Crystal; Case; Method; Remark; Result
InP:C (F-43m, N_C = 7.3×10²⁰ cm⁻³, 3.7% of In sites); periodic array of neutral dopants, at the undoped r2SCAN+rVV10 lattice, site symmetry 3m, no spin-orbit coupling; TASK on r2SCAN geometries; "not checked against measurements; another form is close in energy, and other methods may prefer it"; "theoretical average energy above Ev of the dopant-induced gap band in the minority-spin channel 1.30 eV; theoretical lowest energy of the in-gap impurity band in the minority-spin channel with respect to the valence band edge 0.98 eV; theoretical highest energy of the dopant-induced gap band in the minority spin channel with respect to the VBM 1.42 eV; minority-spin (↓) in-gap IB filling 0.0 %; dopant (C) contribution to the spin-minority defect band in the gap 27 %; contribution from the neighbours of C to the impurity band in the band gap (minority spin) 18 %"
Mn(EtCp)2 adsorbed on α-cristobalite SiO2(101) with 4.9 single silanols per nm²; undissociated, 0.61 molecules/nm²; r2SCAN+rVV10; -; "E_def(surface) 0.17 eV; deformation energy of the adsorbate 0.09 eV; E_int between the deformed adsorbate and surface -1.27 eV; nonlocal dispersion component of E_ads -0.56 eV"